Calculated properties

When the second intermediate in the cleavage of the Si–O bond of the SiO2 cluster model Si(OSiH3)F2-OSiH3 by HF2⁻ in aqueous solution (no further explicit waters, etchant at 1 mol/L, associative path; at this point: adduct) is calculated with B3LYP-D4/C-PCM, the Si–O(leaving group) distance is 1.724 Å. We ran rev-vdW-DF2//r²SCAN+rVV10 on the reaction C3H8(g) → CH(CH3)2* + H* (dissociative adsorption; CH(CH3)2 goes to the Ga atom and H to the N atom) at two top atoms that face each other across a trough (bare Ga and bare N) on clean (10-10) surface of GaN (1.32 nm² cell) (remark: not checked against measurements) and found that its E_ads before reaction (negative = bound) is -0.39 eV and its overall reaction energy, from the separated reactants to the product is -0.95 eV. When the aqueous oxidation of the Si-B bond of SiH2(OH)-BH3⁻ (a cluster model of boron-doped silicon) by H2O2 with NH3 (3 further explicit waters, etchant at 1 mol/L, its parts already together, one-step oxidation) is calculated with PBE0-D3(BJ)/SMD//B3LYP-D4 (remark: this method missed its lab check), the Gibbs free energy of the reactant complex relative to the separated reactants at 25 °C is 17.9 kJ mol⁻¹, the free energy of activation (ΔG‡) measured from the separate reactants for rupture of the Si-B and O-O bonds to give new Si-O and B-O bonds at 25 °C is 100.5 kJ mol⁻¹ and the Gibbs free energy of the product complex relative to the separated reactants at 25 °C is -450.4 kJ mol⁻¹. We ran r²SCAN-D4//rev-vdW-DF2 on the sublimation 2 Ho(O2CtBu)3(s) → Ho2C30H54O12(g) (chain structure, space group P63/m, an ordered model of a disordered crystal) (remark: the same calculation in rev-vdW-DF2 missed its lab check on differences between like compounds; the volume may be wrong, to judge by measurements) and found that its ΔE_sub (static, no vibrations) is 287.0 kJ mol⁻¹ and its molar enthalpy of sublimation at T = 298 K is 282.4 kJ mol⁻¹. When a substitutional Ti atom (Ti_Si) in diamond cubic Si in Fd-3m, no. 227 is calculated with HSE06 (remark: this method missed its lab check on levels), the zero-phonon line energy E_ZPL for capture of a hole by the defect with charge -1 is 0.97 eV, the lattice reorganization energy λ (h⁺ capture, initial q = -1) is 0.06 eV, the emission peak energy for radiative hole capture in charge state -1 is 0.91 eV and the PL FWHM (300 K, hole capture, initial charge -1) is 0.13 eV. We ran r2SCAN on interstitial N in Rh2Si in Pnma (remark: not checked against measurements) and found that its formation energy relative to the most stable N site in the extreme Si-rich limit, where a native defect has zero formation energy is 0.75 eV and its formation energy relative to the most stable N site, at the midpoint of the chemical potential range is 0.05 eV. We ran HSE06 on an Al–F defect pair (Al_Zr–F_O) in ordered Hf0.5Zr0.5O2 in Pc, no. 7 (polar orthorhombic phase, Hf and Zr in alternate (001) planes, charge +1, spin 1/2, on the O site with 2 Hf and 1 Zr at a mean 2.11 Å, about C1 symmetry, nucleus: F with 2 Hf at 2.11 to 2.26 Å and 1 Al at 2.29 Å, part of the defect, 2.92 Å from the atom with the most spin) (remark: a lower, rearranged state exists; in a test radical the isotropic part was over 25% off the all-electron value) and found that its smallest-magnitude principal value of the ¹⁹F hyperfine tensor is -4.78 MHz, its middle-magnitude ¹⁹F HFC tensor principal component is -9.93 MHz, its principal value of A(¹⁹F) with the largest magnitude is -10.7 MHz and its A_FC^core(¹⁹F) is 0.45 MHz. When an intact Si-O bond near the interface of HfO2/SiO2 on Si(110) (1.0 Å into the amorphous SiO2 from interface 1, the upper (110) face of Si against SiO2, total charge 0, reaction: among the atoms of Si-O + HF, a step that breaks O-H and F-H and forms O-H, Si-F, O-Hf and Si-F) is calculated with RPBE (remark: one path at one site in one model; a more direct path may be much lower; not checked against measurements), the energy of the transition state with respect to the neutral site plus free HF is 1.37 eV.